Computed values

1. VTiSi4 (C2/m): GGA-PBEsol formation energy per atom -0.52 eV per atom
2. niccolite (NiAs), neutral As antisite on the Ni site, 32-atom cell: r²SCAN DOS near E_F (about ±0.4 eV) 0.495 states/eV per atom
3. ordered KCl₀.₆Br₀.₄ (C2/m, #12), (100)-oriented surface, 13.3 Å film: PET-MAD-S 1.6 (machine-learned potential) surface formation energy 0.37 J/m²
4. Ni2GeO4 (Fd-3m): GGA-PBE cell volume per atom 10.3 Å^3/atom
5. Y₃InN₄ (I4/mmm, #139), In-site Ga, 1 in 4: PET-OMat-S (machine-learned potential) ΔE_sub 0.14 eV
6. fcc Pt, (111)-oriented surface, 11.5 Å film: GGA-PBEsol E_vac − E_F 5.83 eV; vs experiment: work function 5.8 eV (single crystal, (111) face)
7. hexagonal Y2O2S (P-3m1), (11-20) surface, 3.8 Å film: MACE-MPA-0 (machine-learned potential) surface formation energy 1.01 J/m²
8. InBAs₂ (R3m, #160), (11-20)-oriented surface, 3.8 Å film: GGA-PBEsol mean nearest-neighbour distance 2.149 Å, vertical distance between the film's topmost and bottommost nuclei 2.858 Å, minimum interatomic distance 1.984 Å